Calculated properties

V, (0001) film, about 11 Å thick, with Nb for the outermost V | BEEF-vdW | N(E) within ~0.2 eV of EF: 1.600 states/eV per atom